PBEsol run on TaS2, atomically thin sheet finished: lowest optical-branch frequency at the BZ center (negative for an imaginary mode) = 226.6 1/cm
RPBE run on ordered Mg0.5Zn0.5Cl2 (Cmmm) finished: lowest optical-branch frequency at the BZ center (negative for an imaginary mode) = -30.73 1/cm
PET-MAD-S 1.6 (machine-learned potential) run on LuAuPF (R3m) finished: lowest optical-branch frequency at the BZ center (negative for an imaginary mode) = 77.80 1/cm
MACE-MPA-0 (machine-learned potential) run on NaGdO2 (I41/amd) finished: lowest optical-branch frequency at the BZ center (negative for an imaginary mode) = 68.35 1/cm
PBE run on ordered Zr1.5Hf1.5N4 (Imm2) finished: lowest optical-branch frequency at the BZ center (negative for an imaginary mode) = 63.44 1/cm
PET-OMat-S (machine-learned potential) run on spinel CdCr2S4, (001) biaxial strain, ε = +0.5% finished: lowest optical-branch frequency at the BZ center (negative for an imaginary mode) = 87.22 1/cm
PBE run on YGaN2 (P-4m2), on the lattice of ScGaN2 finished: lowest optical-branch frequency at the BZ center (negative for an imaginary mode) = 154.2 1/cm
PBEsol run on ordered Mg0.5Cd0.5Ag (Fm-3m) finished: lowest optical-branch frequency at the BZ center (negative for an imaginary mode) = 93.65 1/cm
LDA run on HgCdSTe (P3m1) finished: lowest optical-branch frequency at the BZ center (negative for an imaginary mode) = 22.01 1/cm
PBE run on KLiTe2 (P63/mmc), at 1.5 GPa finished: lowest optical-branch frequency at the BZ center (negative for an imaginary mode) = -39.94 1/cm
PET-OMAD-S (machine-learned potential) run on RhCu5Al2 (R-3m) finished: lowest optical-branch frequency at the BZ center (negative for an imaginary mode) = 74.06 1/cm
PBEsol run on LuMg3 (Pm-3m) finished: lowest optical-branch frequency at the BZ center (negative for an imaginary mode) = 150.6 1/cm
PBE+D3(BJ) run on 2H-WSe2 (P63/mmc), +2% biaxial strain in the (0001) plane finished: lowest optical-branch frequency at the BZ center (negative for an imaginary mode) = 25.46 1/cm
PBE+D3(BJ) run on Sb2Te3 (R-3m), -1.5% biaxial strain in the (0001) plane finished: lowest optical-branch frequency at the BZ center (negative for an imaginary mode) = 52.01 1/cm
MACE-MPA-0 (machine-learned potential) run on MoTaN2 (P63/mmc) finished: lowest optical-branch frequency at the BZ center (negative for an imaginary mode) = 81.06 1/cm
SevenNet-0 (machine-learned potential) run on RuRhAgAl (F-43m) finished: lowest optical-branch frequency at the BZ center (negative for an imaginary mode) = 83.37 1/cm
RPBE run on ordered AlSb0.5As0.5 (P-4m2) finished: lowest optical-branch frequency at the BZ center (negative for an imaginary mode) = 82.01 1/cm
PBEsol run on L12 Ni3Ge, at a pressure of 2 GPa finished: lowest optical-branch frequency at the BZ center (negative for an imaginary mode) = 175.8 1/cm
SevenNet-0 (machine-learned potential) run on LiAlSn2O6 (P4/mmm) finished: lowest optical-branch frequency at the BZ center (negative for an imaginary mode) = -329.2 1/cm
PBE run on alpha-NaS (remark: doubtful) finished: lowest optical-branch frequency at the BZ center (negative for an imaginary mode) = 62.17 1/cm
PBEsol run on InBPAs (R3m) finished: lowest optical-branch frequency at the BZ center (negative for an imaginary mode) = 69.06 1/cm
SevenNet-l3i5 (machine-learned potential) run on SnSi2Ge3 (I-4m2) finished: lowest optical-branch frequency at the BZ center (negative for an imaginary mode) = 67.62 1/cm
PBEsol run on MgCaAl4O8 (F-43m) finished: lowest optical-branch frequency at the BZ center (negative for an imaginary mode) = 236.9 1/cm, relative permittivity ε_r (electronic contribution, averaged over directions) = 3.252, directionally averaged long-wavelength refractive index = 1.803, Δn (n_e − n_o) = 0.000
PBEsol run on ordered Ga0.75Al0.25As (P3m1), uniaxial [0001] strain of +1.5% finished: lowest optical-branch frequency at the BZ center (negative for an imaginary mode) = 47.81 1/cm
r2SCAN run on ThTe2I2, atomically thin sheet finished: lowest optical-branch frequency at the BZ center (negative for an imaginary mode) = 27.90 1/cm
rigid-ion Morse (force field) run on GeZr2O6 (C2) (remark: doubtful: it relaxed to a cell whose proportions differ from the given one's by over 8%) finished: lowest optical-branch frequency at the BZ center (negative for an imaginary mode) = 152.1 1/cm
PBE run on ZnSiN2 (R3m), (0001) biaxial strain, ε = +1% finished: lowest optical-branch frequency at the BZ center (negative for an imaginary mode) = 167.0 1/cm
SevenNet-l3i5 (machine-learned potential) run on ordered HgSe0.4Te0.6 (R3m), (001) biaxial strain, ε = +1% finished: lowest optical-branch frequency at the BZ center (negative for an imaginary mode) = 15.28 1/cm
LDA run on ordered Mg0.5Zn0.5F2 (Cmmm), uniaxial [010] strain of -0.8% finished: lowest optical-branch frequency at the BZ center (negative for an imaginary mode) = 45.20 1/cm
PBEsol run on YSc2In2N5 (R-3m) finished: lowest optical-branch frequency at the BZ center (negative for an imaginary mode) = 80.63 1/cm, relative permittivity ε_r (electronic contribution, averaged over directions) = 9.226, directionally averaged long-wavelength refractive index = 3.037
PET-OMat-S (machine-learned potential) run on CuGeSTe (R3m) finished: lowest optical-branch frequency at the BZ center (negative for an imaginary mode) = 55.54 1/cm
SevenNet-l3i5 (machine-learned potential) run on AsGa2AlN4 (P-42m) finished: lowest optical-branch frequency at the BZ center (negative for an imaginary mode) = 125.1 1/cm